amorphous Al<sub>2</sub>O<sub>3</sub> with 7.2 OH/nm², reaction C7H5O2* + H* → PhCOOH at a full inhibitor layer of benzoic acid (bound by PhCOOH + OH* → C7H5O2* + H2O; 4.5 per nm²), 1.11 nm² periodic slab model by transition-state theory on rev-vdW-DF2//r²SCAN+rVV10 (remark: r2SCAN+rVV10 missed its lab check on layers' densities and losses; one patch of a glass that a learned potential made; the saddle may be that of another motion; the slab has a lower form) => log₁₀ of the net reaction rate per surface site (s⁻¹) at 150 °C, side reactions ignored -1.1, log₁₀ of the net reaction rate per surface site (s⁻¹) at 250 °C, side reactions ignored 1.7, log₁₀ of the net reaction rate per surface site (s⁻¹) at 350 °C, side reactions ignored 3.6, log₁₀ of the net reaction rate per surface site (s⁻¹) at 450 °C, side reactions ignored 5.0
amorphous HfO<sub>2</sub> with 6.7 OH/nm², reaction O-H* + GaMe3 → O-GaMe2* + CH4 (GaMe3 = trimethylgallium) at a full inhibitor layer of butanethiol (bound by BuSH + OH* → C4H9S* + H2O; 3.3 per nm²), less one molecule per cell,, 1.19 nm² periodic slab, gas held at 10 Pa by transition-state theory on rev-vdW-DF2//r²SCAN+rVV10 (remark: not checked against measurements; one patch of a glass that a learned potential made; with estimated vibrations) => log₁₀ of the net reaction rate per surface site (s⁻¹) at 150 °C, side reactions ignored -2.3, log₁₀ of the net reaction rate per surface site (s⁻¹) at 250 °C, side reactions ignored -2.3, log₁₀ of the net reaction rate per surface site (s⁻¹) at 350 °C, side reactions ignored -2.2
TiN (100), bare, reaction [C6H5N]H* + LaCp3 → [C6H5N]La(C5H5)2* + CpH (LaCp3 = tris(cyclopentadienyl)lanthanum) at a full inhibitor layer of aniline (bound by aniline → C6H6N* + ½ H2; 4.5 per nm²), less one molecule per cell,, 1.78 nm² periodic slab, gas held at 10 Pa by transition-state theory on rev-vdW-DF2//r²SCAN+rVV10 (remark: not checked against measurements; from a constrained structure, not a true saddle; the final products' energy is unknown; with estimated vibrations) => log₁₀ of the net reaction rate per surface site (s⁻¹) at 150 °C, side reactions ignored -26.4, log₁₀ of the net reaction rate per surface site (s⁻¹) at 250 °C, side reactions ignored -21.6, log₁₀ of the net reaction rate per surface site (s⁻¹) at 350 °C, side reactions ignored -18.2
amorphous MoO<sub>3</sub> with 4.1 OH/nm² (model of the native oxide on Mo), reaction O-H* + Ru(EtCp)2 → O-Ru(EtCp)* + EtCpH (Ru(EtCp)2 = bis(ethylcyclopentadienyl)ruthenium) at a full inhibitor layer of pyridine (bound by pyridine → C5H4N* + H*; 2.0 per nm²), 1.46 nm² periodic slab, gas held at 10 Pa by transition-state theory on HSE06-D3(BJ)//r²SCAN+rVV10 (remark: not checked against measurements; a higher saddle may lie on the way; a structure isn't fully relaxed; no saddle was found; one patch of a glass that a learned potential made; the products lie above the transition state; with estimated vibrations) => log₁₀ of the net reaction rate per surface site (s⁻¹) at 150 °C, side reactions ignored -15.3, log₁₀ of the net reaction rate per surface site (s⁻¹) at 250 °C, side reactions ignored -12.3, log₁₀ of the net reaction rate per surface site (s⁻¹) at 350 °C, side reactions ignored -10.4
amorphous SiO2 with 4.1 OH per nm², reaction O-H* + Cu(hfac)2 → O-Cu(hfac)* + Hhfac (Cu(hfac)2 = bis(hexafluoroacetylacetonato)copper) at a full inhibitor layer of (dimethylamino)trimethylsilane (bound by SiMe3(NMe2) + H* → SiC3H9* + C2H7N; 2.8 per nm²), less one molecule per cell,, 1.45 nm² cell, gas at 10 Pa by transition-state theory on ωB97M-V//r²SCAN+rVV10 (remark: not checked against measurements; an unconfirmed saddle; one patch of a glass that a learned potential made; the slab has a lower form; with estimated vibrations) => log₁₀ of the net reaction rate per surface site (s⁻¹) at 150 °C, side reactions ignored -5.5, log₁₀ of the net reaction rate per surface site (s⁻¹) at 250 °C, side reactions ignored -4.4, log₁₀ of the net reaction rate per surface site (s⁻¹) at 350 °C, side reactions ignored -4.0
bare Ru(0001) surface, reaction Ru(tmm)(CO)3 → Ru(tmm)(CO)2* + CO* (Ru(tmm)(CO)3 = tricarbonyl(trimethylenemethane)ruthenium) at a full inhibitor layer of butyl(dimethylamino)dimethylsilane (bound by SiMe2(nBu)(NMe2) → SiC8H20N* + ½ H2; 1.9 per nm²), less one molecule per cell,, 1.57 nm² periodic slab, gas held at 10 Pa by transition-state theory on rev-vdW-DF2//r²SCAN+rVV10 (remark: not checked against measurements; the product can fall back, so it assumes a further step that takes 1 s; with estimated vibrations) => log₁₀ of the net reaction rate per surface site (s⁻¹) at 150 °C, side reactions ignored -1.1, log₁₀ of the net reaction rate per surface site (s⁻¹) at 250 °C, side reactions ignored -0.9, log₁₀ of the net reaction rate per surface site (s⁻¹) at 350 °C, side reactions ignored -0.8
disordered RuO2 layer on Ru(0001), with 3.8 OH per nm² (a model of ruthenium's native oxide), reaction C2H3O2* + H2O → AcOH + OH* at a full inhibitor layer of acetic acid (bound by AcOH + OH* → C2H3O2* + H2O; 3.8 per nm²), 1.57 nm² cell, gas at 10 Pa by transition-state theory on r²SCAN+rVV10 (remark: this method missed its lab check on layers' densities and losses; a structure isn't fully relaxed; its electronic state is in doubt; one patch of a glass that a learned potential made; other bonds change too; the loss may only thin the layer; with estimated vibrations) => log₁₀ of the net reaction rate per surface site (s⁻¹) at 150 °C, side reactions ignored -7.7, log₁₀ of the net reaction rate per surface site (s⁻¹) at 250 °C, side reactions ignored -3.3, log₁₀ of the net reaction rate per surface site (s⁻¹) at 350 °C, side reactions ignored -1.7, log₁₀ of the net reaction rate per surface site (s⁻¹) at 450 °C, side reactions ignored -0.7
silicon (100)-(2×1) surface in which every dimer carries one NH<sub>2</sub> group and one hydrogen atom (NH<sub>2</sub> always on the same side of the row), reaction MoO2Cl2 → MoOCl2* + O*, 1.18 nm² periodic slab, gas held at 10 Pa by transition-state theory on r²SCAN+rVV10 (remark: this method missed its lab check on sticking probabilities; an approximate top, which may be no true saddle; its electronic state is in doubt; with estimated vibrations) => log₁₀ of the net reaction rate per surface site (s⁻¹) at 150 °C, side reactions ignored 3.4, log₁₀ of the net reaction rate per surface site (s⁻¹) at 250 °C, side reactions ignored 2.4, log₁₀ of the net reaction rate per surface site (s⁻¹) at 350 °C, side reactions ignored 1.7, log₁₀ of the net reaction rate per surface site (s⁻¹) at 450 °C, side reactions ignored 0.9
(0001) surface of wurtzite CoO bearing 5.7 bridging OH groups per square nanometre, representing cobalt native oxide, reaction [C6H5N]H* + MoO2Cl2 → [C6H5N]MoOCl2(OH)* at a full inhibitor layer of aniline (bound by aniline + OH* → C6H6N* + H2O; 3.6 per nm²), 1.40 nm² periodic slab, gas held at 10 Pa by transition-state theory on optB88-vdW//r²SCAN+rVV10 (remark: not checked against measurements; an unconfirmed saddle; its electronic state is in doubt; other bonds change too; the product can fall back, so it assumes a further step that takes 1 s; this method nearly closes the oxide's gap; with estimated vibrations) => log₁₀ of the net reaction rate per surface site (s⁻¹) at 250 °C, side reactions ignored -9.6, log₁₀ of the net reaction rate per surface site (s⁻¹) at 400 °C, side reactions ignored -6.3, log₁₀ of the net reaction rate per surface site (s⁻¹) at 550 °C, side reactions ignored -6.1
fully H-covered 4H-SiC(0001) with one adatom on each top Si site, reaction Si-H* + Ru(PhEt)(Et-chd) → Si-Ru(PhEt)(Et-chd·H)* (Ru(PhEt)(Et-chd) = (1-ethyl-1,4-cyclohexadiene)(ethylbenzene)ruthenium), 0.98 nm² periodic slab, gas held at 10 Pa by transition-state theory on optB88-vdW//r²SCAN+rVV10 (remark: r2SCAN+rVV10 missed its lab check on sticking probabilities; a lower path may exist; crowded by its periodic images; its electronic state is in doubt; on the hexagonally stacked one of this polytype's two terraces; the path was followed in a higher electronic state; the product can fall back, so it assumes a further step that takes 1 s; the saddle may be that of another motion; with estimated vibrations) => log₁₀ of the net reaction rate per surface site (s⁻¹) at 150 °C, side reactions ignored -25.5, log₁₀ of the net reaction rate per surface site (s⁻¹) at 250 °C, side reactions ignored -20.7, log₁₀ of the net reaction rate per surface site (s⁻¹) at 350 °C, side reactions ignored -17.4, log₁₀ of the net reaction rate per surface site (s⁻¹) at 450 °C, side reactions ignored -15.5
hydroxylated monoclinic ZrO2(-111), with 4.5 bridging OH per nm², carrying the product of O-H* + Ru(cymene)(chd) → O-Ru(cymene)(chd·H)*, reaction Ru(cymene)(chd·H)* + H2 → Ru(chd·H)(H2)* + cymene (with the co-reactant's H-H bond parted), 1.33 nm² periodic slab, gas held at 10 Pa by transition-state theory on rev-vdW-DF2//r²SCAN+rVV10 (remark: not checked against measurements; a higher saddle may lie on the way; a lower path may exist; the adsorbed product is no minimum; the saddle covers only part of the step) => log₁₀ of the net reaction rate per surface site (s⁻¹) at 150 °C, side reactions ignored -12.8, log₁₀ of the net reaction rate per surface site (s⁻¹) at 250 °C, side reactions ignored -8.6, log₁₀ of the net reaction rate per surface site (s⁻¹) at 350 °C, side reactions ignored -5.8, log₁₀ of the net reaction rate per surface site (s⁻¹) at 450 °C, side reactions ignored -3.9
bare Mo(110), reaction [C6H13S]* + MoCl5 → Cl* + [C6H13S]MoCl4* at a full inhibitor layer of hexanethiol (bound by HexSH → C6H13S* + ½ H2; 5.9 per nm²), less one molecule per cell,, 1.54 nm² cell, gas at 10 Pa by transition-state theory on rev-vdW-DF2//r²SCAN+rVV10 (remark: not checked against measurements; from a constrained structure, not a true saddle; the adsorbed precursor is ionized, so this holds only at about one per cell; the reference layer relaxed to a lower form; the separated products may be too high; the top may be a constrained point on the way into the layer; with estimated vibrations) => log₁₀ of the net reaction rate per surface site (s⁻¹) at 250 °C, side reactions ignored 0.1, log₁₀ of the net reaction rate per surface site (s⁻¹) at 400 °C, side reactions ignored 0.0, log₁₀ of the net reaction rate per surface site (s⁻¹) at 550 °C, side reactions ignored -0.1
bare Cu(111), reaction Hf(OiPr)4 → C12H27HfO4* + H* (by C-H scission; Hf(OiPr)4 = tetraisopropoxohafnium), 1.48 nm² cell, gas at 10 Pa by transition-state theory on r²SCAN+rVV10 (remark: this method missed its lab check on sticking probabilities; assumes that the H is carried off) => log₁₀ of the net reaction rate per surface site (s⁻¹) at 150 °C, side reactions ignored 2.7, log₁₀ of the net reaction rate per surface site (s⁻¹) at 250 °C, side reactions ignored 3.9, log₁₀ of the net reaction rate per surface site (s⁻¹) at 450 °C, side reactions ignored 3.9
bare W(110) surface, reaction MoCp2H2 → C10H11Mo* + H* (by C-H scission; MoCp2H2 = bis(cyclopentadienyl)dihydridomolybdenum) at a full inhibitor layer of butanethiol (bound by BuSH → C4H9S* + ½ H2; 6.1 per nm²), 1.48 nm² periodic slab, gas held at 10 Pa by transition-state theory on optB88-vdW//r²SCAN+rVV10 (remark: not checked against measurements; from a constrained structure, not a true saddle; the final products' energy is unknown; with estimated vibrations) => log₁₀ of the net reaction rate per surface site (s⁻¹) at 150 °C, side reactions ignored -68.4, log₁₀ of the net reaction rate per surface site (s⁻¹) at 250 °C, side reactions ignored -55.5, log₁₀ of the net reaction rate per surface site (s⁻¹) at 350 °C, side reactions ignored -46.7
Cl- and NH-capped β-Si<sub>3</sub>N<sub>4</sub>(0001) (6.0 and 6.0 sites/nm², respectively), reaction Cl* + Hf(NMe2)4 → NMe2* + HfCl(NMe2)3 (Hf(NMe2)4 = tetrakis(dimethylamido)hafnium), 1.50 nm² periodic slab, gas held at 10 Pa by transition-state theory on rev-vdW-DF2//r²SCAN+rVV10 (remark: this method missed its lab check on sticking probabilities) => log₁₀ of the net reaction rate per surface site (s⁻¹) at 150 °C, side reactions ignored -26.1, log₁₀ of the net reaction rate per surface site (s⁻¹) at 250 °C, side reactions ignored -22.4, log₁₀ of the net reaction rate per surface site (s⁻¹) at 350 °C, side reactions ignored -19.9, log₁₀ of the net reaction rate per surface site (s⁻¹) at 450 °C, side reactions ignored -18.0
hydroxylated (0001) face of hexagonal La<sub>2</sub>O<sub>3</sub> at an areal OH density of 10.0 nm⁻², reaction Hf(NMe2)4 → Hf(NMe2)3* + NMe2* (Hf(NMe2)4 = tetrakis(dimethylamido)hafnium), 1.20 nm² periodic slab, gas held at 10 Pa by transition-state theory on rev-vdW-DF2//r²SCAN+rVV10 (remark: this method missed its lab check on sticking probabilities; a lower path may exist; includes a rearrangement of the surface; the product can fall back, so it assumes a further step that takes 1 s; the slab has a lower form; the surface has many forms, and lower ones may exist; with estimated vibrations) => log₁₀ of the net reaction rate per surface site (s⁻¹) at 150 °C, side reactions ignored -7.5, log₁₀ of the net reaction rate per surface site (s⁻¹) at 250 °C, side reactions ignored -10.1, log₁₀ of the net reaction rate per surface site (s⁻¹) at 350 °C, side reactions ignored -11.8, log₁₀ of the net reaction rate per surface site (s⁻¹) at 450 °C, side reactions ignored -13.1
bare Ir(111), reaction C4H9S* → C4H9* + S* at a full inhibitor layer of butanethiol (bound by BuSH → C4H9S* + ½ H2; 5.7 per nm²), 1.59 nm² cell by transition-state theory on rev-vdW-DF2//r²SCAN+rVV10 (remark: r2SCAN+rVV10 missed its lab check on layers' densities and losses; the loss may only thin the layer; the product can fall back, so it assumes a further step that takes 1 s; the products may lie far above their lowest places; with estimated vibrations) => log₁₀ of the net reaction rate per surface site (s⁻¹) at 150 °C, side reactions ignored -1.0, log₁₀ of the net reaction rate per surface site (s⁻¹) at 250 °C, side reactions ignored -0.9, log₁₀ of the net reaction rate per surface site (s⁻¹) at 350 °C, side reactions ignored -0.8, log₁₀ of the net reaction rate per surface site (s⁻¹) at 450 °C, side reactions ignored -0.7
CoSi<sub>2</sub>(111) (bare, Si-Co-Si termination), reaction [C6H6N]* + Ru(tmm)(CO)3 → [C6H6N]Ru(tmm)(CO)2* + CO (Ru(tmm)(CO)3 = tricarbonyl(trimethylenemethane)ruthenium) at a full inhibitor layer of aniline (bound by aniline → C6H6N* + H*; 3.6 per nm²), 1.10 nm² periodic slab, gas held at 10 Pa by transition-state theory on r²SCAN+rVV10 (remark: not checked against measurements; from a constrained structure, not a true saddle; the final products' energy is unknown; with estimated vibrations) => log₁₀ of the net reaction rate per surface site (s⁻¹) at 150 °C, side reactions ignored -60.3, log₁₀ of the net reaction rate per surface site (s⁻¹) at 250 °C, side reactions ignored -49.3, log₁₀ of the net reaction rate per surface site (s⁻¹) at 350 °C, side reactions ignored -41.9
NiAl (110), bare, reaction C4H9S* → C4H9* + S* at a full inhibitor layer of butanethiol (bound by BuSH → C4H9S* + ½ H2; 6.5 per nm²), 0.92 nm² periodic slab model by transition-state theory on rev-vdW-DF2//r²SCAN+rVV10 (remark: r2SCAN+rVV10 missed its lab check on layers' densities and losses; the product can fall back, so it assumes a further step that takes 1 s; the products may lie far above their lowest places; with estimated vibrations) => log₁₀ of the net reaction rate per surface site (s⁻¹) at 150 °C, side reactions ignored -6.4, log₁₀ of the net reaction rate per surface site (s⁻¹) at 250 °C, side reactions ignored -5.3, log₁₀ of the net reaction rate per surface site (s⁻¹) at 350 °C, side reactions ignored -4.5, log₁₀ of the net reaction rate per surface site (s⁻¹) at 450 °C, side reactions ignored -3.9
bare NiSi(010), in the setting Pnma, whose b is the shortest axis, reaction Ru(EtCp)2 → C14H17Ru* + H* (by C-H scission; Ru(EtCp)2 = bis(ethylcyclopentadienyl)ruthenium) at a full inhibitor layer of aniline (bound by aniline → C6H6N* + H*; 2.7 per nm²), less one molecule per cell,, 1.13 nm² cell, gas at 10 Pa by transition-state theory on optB88-vdW//r²SCAN+rVV10 (remark: not checked against measurements; assumes that the H is carried off; crowded by its periodic images; the slab has a lower form; with estimated vibrations) => log₁₀ of the net reaction rate per surface site (s⁻¹) at 150 °C, side reactions ignored -2.2, log₁₀ of the net reaction rate per surface site (s⁻¹) at 250 °C, side reactions ignored -0.1, log₁₀ of the net reaction rate per surface site (s⁻¹) at 350 °C, side reactions ignored -0.3
distorted cubic TaN(100), bare, reaction MoO2Br2 → MoOBr2* + O*, 1.54 nm² periodic slab, gas held at 10 Pa by transition-state theory on rev-vdW-DF2//r²SCAN+rVV10 (remark: this method missed its lab check on sticking probabilities; a higher saddle may lie on the way; a structure isn't fully relaxed; its electronic state is in doubt; other bonds change too; the ideal slab's distortion is peculiar to this cell; the product can fall back, so it assumes a further step that takes 1 s; the product is barely a minimum; the saddle may be that of another motion; with estimated vibrations) => log₁₀ of the net reaction rate per surface site (s⁻¹) at 150 °C, side reactions ignored -12.7, log₁₀ of the net reaction rate per surface site (s⁻¹) at 250 °C, side reactions ignored -10.2, log₁₀ of the net reaction rate per surface site (s⁻¹) at 350 °C, side reactions ignored -8.4, log₁₀ of the net reaction rate per surface site (s⁻¹) at 450 °C, side reactions ignored -7.2